* monoclinic Ga4 O8 Sn1 (space group C2/m, #12): r²SCAN energy of formation -2.03 eV/atom
* tetragonal Be2 Pb1 Zr2 (space group P4/mbm, #127), (110) surface: r²SCAN surface energy 1.63 J/m2